| Formula | Space group | System | Theory | Quadrupole coupling eQVzz/h of ²⁷Al [MHz] | Net spin on the atom (in its Voronoi cell) [electrons] |
|---|---|---|---|---|---|
| α-Al2O3 | R-3c | interstitial Cu, charge +2, spin 1/2, about Ci symmetry, nucleus: Al with 6 O at 1.81 to 2.07 Å, 2.83 Å from the atom with the most spin, mean of 2 alike | r²SCAN on HSE06 geometries | -2.40 | -0.001 |
| w-AlN | - | Si replacing N, charge +2, spin 3/2, about C3v symmetry, nucleus: Al with 4 N at 1.86 to 2.11 Å, 1 Si at 2.42 Å and 3 Al at 2.61 Å, 2.42 Å from the atom with the most spin | r²SCAN on HSE06 geometries | 11.4 | 0.067 |